Simulation summary

Br1 Cs1 I2 K2 (Immm)
functional: PET-OMat-S (machine-learned potential)
remark: without LO-TO splitting
top optical phonon: 100 cm-1